DFT results

We ran HSE06 on r2SCAN geometries on an O atom (bonded to 1 In, 1 Ga and 2 Zn; 3.23 Å from the defect) at interstitial H (charge +1; as a hydroxyl; nearest metals Ga at 2.4 Å, Zn at 2.5 Å, Zn at 2.7 Å, Zn at 2.8 Å and Ga at 2.9 Å) in InGaZnO₄ with an amorphous structure (remark: such values missed their lab check; a learned potential made the glass; includes a lasting rearrangement of the glass) and found that its oxygen-17 quadrupolar coupling C_Q is -3.28 MHz.